crystal  system  functional  optical dielectric constant
tetragonal ZnF₂  at the r²SCAN equilibrium geometry  r2SCAN with independent particles and r2SCAN's gap  2.42